First-principles data

DFT-r2SCAN run on tetragonal Pd3 Sb1 (I4/mmm, tetragonal) finished: Pd 4d partial density of states at the Fermi level per eV per Pd atom = 0.17, Sb 5s partial density of states at the Fermi level per eV per Sb atom = 0.066, Sb 5p partial density of states at the Fermi level per eV per Sb atom = 0.24
r2SCAN+rVV10 run on triclinic C₁₄H₁₇NO₆S (P1̄, triclinic) finished: DOS effective mass m_d* of the conduction band = 4.5 mₑ, effective density of states at the conduction band edge at 300 K = 2.4e+20 cm^-3, spacing of the two lowest CBs = 0.35 eV, valence-band density-of-states effective mass = 15 mₑ, valence-band effective DOS at 300 K = 1.5e+21 cm^-3, energy separation between the two highest valence bands = 0.02 eV
r2SCAN+rVV10 run on orthorhombic Eu1 Mg1 Na2 Sb2 (Pmc2₁, orthorhombic) finished: site-projected magnetic moment of Eu = 6.90 Bohr magnetons
DFT-r2SCAN run on tetragonal C2 Cu1 Na1 (P4/mmm, tetragonal) finished: E above hull = 283 meV per atom, cohesion energy = 4.77 eV/atom, density = 2.69 g/cm³